With r²SCAN, we obtain for CsCo2As2 (I4/mmm) a permittivity at 633 nm (ε1) of -1.2 and a permittivity at 633 nm (ε2) of 15.

Calculations on ZrNi4Sn (F-43m) with r²SCAN yield a permittivity at 633 nm (ε1) of 3.0 and a permittivity at 633 nm (ε2) of 27.